* SnSiGe2 [P3m1, #156]: DFT-LDA density of states within about 0.4 eV of the Fermi level 0.149 states/eV per atom
* α-silver gallium oxide [R-3m, #166], Br incorporated on the O sublattice, 7.14% Br substitution: r²SCAN lattice constant a 3.023 Å, lattice constant c 19.53 Å, mean distance from the doped site to its 4 nearest neighbours 2.504 Å, change in volume per atom 7.032 %
* Sc3HfC2S2 [P3m1, #156], (11-20) facet, thickness t = 8.5 Å: r²SCAN theoretical band gap 0.00 eV
* SrNiAl2 [R3m, #160], (11-20) facet, thickness t = 6.3 Å: r²SCAN density of states within about 0.2 eV of the Fermi level 0.728 states/eV per atom